Calculated properties

Task: estimate the rMS-RPBEl result for the (111) surface of Cu3Sn [Pm-3m] (4.4 Å film) (remark: doubtful).
Answer: workfunction 4.34 eV

Task: estimate the r²SCAN+rVV10 result for intermetallic Ti3Cu(110) [P4/mmm, no. 123] (6.1 Å film).
Answer: E_surf 2.20 J/m²

Task: estimate the HISS result for Rh_Ir in intermetallic IrPt [P4/nmm, no. 129] (1 in 16).
Answer: DOS within ~0.4 eV of E_F 0.702 states/eV per atom

Task: estimate the HSE06 result for a neutral Pt vacancy (site 3 of 5) in TaFePt14 [P4/mmm] (32-atom cell) (remark: doubtful).
Answer: net magnetic moment of the simulation cell (spin only) 15.98 Bohr magnetons

Q: What does r²SCAN+D3(BJ)+SOC give for neutral V_S (site 2 of 2) in La4PtSeS2 [P2/m, no. 10] (32-atom cell)?
A: The DOS within ~0.4 eV of E_F is 0.733 states/eV per atom.

Q: What does r²SCAN give for Fe_Ge in Sr3Ga3Ge2TaO14 [P321, no. 150] (1 in 4)?
A: The calculated max. energy gap near E_F is 1.394 eV and the calculated E_LUMO − E_HOMO is 0.834 eV.

Task: estimate the r²SCAN result for Au_W in trirutile WV2O6 (1 in 4) (remark: doubtful).
Answer: substitution energy E_sub 6.46 eV

Q: What does r²SCAN give for intermetallic Co5Pt2(001) [C2/m, no. 12] (17.1 Å film) (remark: doubtful: it includes the strain energy of another functional's geometry)?
A: The E_surf is 2.03 J/m².